| Crystal | Symmetry | Case | Functional | Remark | Result |
|---|---|---|---|---|---|
| reaction ZrCpCl2* + AlH3Cl* → ZrHCpCl2* + AlH2Cl* on Al-terminated D023-ZrAl3(110) | - | - | rev-vdW-DF2 | - | length of the breaking Al-H bond in the transition state 2.28 angstrom; zirconium-hydrogen distance in the activated complex (bond being formed) 3.08 angstrom; ν_imag of the transition state (magnitude, slab frozen) 304 cm-1; net atomic Bader charges summed over the adsorbate in the transition state -2.21 e; zero-point energy contribution to the forward activation barrier -0.04 eV |
| hexagonal GaN | - | complex of a Fe atom occupying a Ga lattice site and the Li interstitial (Fe_Ga–Li_i), energetically preferred configuration in each charge state | DFT-r2SCAN | not checked against measurements | V_rel (q = 0) 7.0 Å³; slope of the defect formation energy versus biaxial strain in the (001) plane (tensile positive) for charge state 0 -127 meV/%; strain sensitivity of the defect formation energy under [100] uniaxial tensile stress, signed minimum over orientations (q = 0) -59 meV/%; strain sensitivity of the defect formation energy under [100] uniaxial tensile stress, signed maximum over orientations (q = 0) -34 meV/% |
| OH-terminated α-cristobalite SiO2(101) with 4.9 single Si-OH groups per nm² | - | band of the Al-O stretch of OH bonded to Al and Hf (mixed with the Hf-O stretch of OH bonded to Al and Hf; Hf-O stretch of OH bonded to Hf and Si; one mode per cell) at the reacting site after the step Hf-O-H* + AlMe3 → Hf-O-AlMe2* + CH4 (earlier: HfCl4 binds at O-H and loses Cl as HCl, then H2O replaces the grafted group's Cl with OH, releasing HCl (three times)), 1.6 nm² supercell | DFT-PBEsol | such values missed their lab check in r2SCAN+rVV10; the product may have lower forms; less sure, as it couples to atoms that were held | harm. freq. 446 cm-1 |
| amorphous indium gallium oxide with an atomic In:Ga ratio of 1:2 | - | O atom (bonded to 1 In and 2 Ga; 2.93 Å from the defect) at an O vacancy (charge 0; the missing O was bonded to 1 In and 2 Ga; nearest metals Ga at 1.2 Å, In at 2.2 Å, Ga at 2.6 Å, Ga at 2.8 Å and Ga at 3.5 Å) | LAK on r²SCAN geometries | such values missed their lab check; a learned potential made the glass | C_Q(¹⁷O) 4.63 MHz |
| zinc-blende GeSi | - | Co atom occupying a Si lattice site (Co_Si), an ordered alloy, charge -2, spin 3/2, about Td symmetry, nucleus: Si with 4 Ge at 2.40 to 2.41 Å, 5.53 Å from the atom with the most spin, mean of 6 alike | DFT-HSE06 | - | Voronoi atomic spin population ρ 0.001 electrons |
| alpha-Al2O3 | - | Ca atom occupying an Al lattice site (Ca_Al), charge +1, spin 1, about C1 symmetry, nucleus: O with 4 Al at 1.87 to 2.16 Å and 1 O at 2.14 Å, with the most spin, mean of 2 alike | r²SCAN on HSE06 geometries | in a test radical the isotropic part was over 25% off the all-electron value | ¹⁷O A_iso -37.6 MHz; uniaxial hyperfine constant b of the oxygen-17 nucleus (A∥ = a + 2b) -34.7 MHz |
| baddeleyite (O2Zr) | - | complex of an Al atom occupying a Zr lattice site and a Cl atom occupying an O lattice site (Al_Zr–Cl_O), charge +1, spin 1/2, on the O site with 3 Zr at a mean 2.09 Å, about C1 symmetry, nucleus: O with 3 Zr at 2.06 to 2.17 Å, 2.65 Å from the atom with the most spin | DFT-HSE06 | this charge is never the stable one; the sign means little, as η is near 1 | eQV_zz/h at the ¹⁷O nucleus -0.65 MHz; EFG asymmetry parameter η 0.97 |
| HfO4Zr | #7 | complex of a Mg atom occupying a Hf lattice site and a Si atom occupying a Hf lattice site (Mg_Hf–Si_Hf), polar orthorhombic phase, Hf and Zr in alternate (001) planes, charge -2, C1 symmetry, local vibrational mode: the highest of 3, mainly a stretch of O-Si | DFT-r2SCAN | - | modal KE fraction (O neighbour, 1.60 Å from defect Si) 0.48; fractional contribution of the defect's silicon atom to the kinetic energy of the mode 0.43; modal KE fraction (O neighbour, 1.65 Å from defect Si) 0.04 |
| MoSi2 | #139 | Rh dissolved, element-rich limits at μ_i = μ_i(pure element) or where a vacancy formation energy reaches zero, other compounds neglected | PBEsol on r²SCAN geometries | the same calculation in r2SCAN missed its lab check; may not be converged with the cell's size; this route is in doubt | Q (V_Mo mechanism, equilibrium, Mo-rich, from the most stable site) 9.66 eV; equilibrium activation energy for diffusion by the Si vacancy mechanism, relative to its most stable site (Mo-rich limit) 2.85 eV; equilibrium activation energy for diffusion by the Mo vacancy mechanism, relative to its most stable site (Si-rich limit) 7.86 eV; Q (V_Si mechanism, equilibrium, Si-rich, from the most stable site) 6.46 eV |
| clean GaP(110) with adsorbed OH | - | not dissociated, surface concentration 0.80E14 cm-2 | r²SCAN+rVV10 | this method missed its lab check | adsorption energy E_ads (negative = exothermic) -2.54 eV |
| I/W(110) with 4.7 I atoms nm⁻² adsorbed on the originally clean surface | - | removal of one surface atom as W(g), surface unit cell of 0.85 nm² | rev-vdW-DF2//r²SCAN+rVV10 | not checked against measurements; an upper bound | minimum removal energy over the sites sampled, any ligands coming from the surface 10.15 eV |
| V_N–O complex near the Al2O3/Al0.25Ga0.75N(0001) interface | - | Ga-face Al0.25Ga0.75N(0001)/Al2O3, interface no. 1, 1.5 Å on the Al0.25Ga0.75N side | DFT-r2SCAN | one site in one model; shallow levels aren't counted | stable charge state across the Al0.25Ga0.75N band gap 1 e |